[SevenNet-l3i5 (machine-learned potential)] W in Im-3m, -1.5% biaxial strain in the (110) plane: energy difference ΔE with respect to the unstrained lattice = 9.233 meV/atom, half-trace of the in-plane stress tensor (compression negative) = -6.217 GPa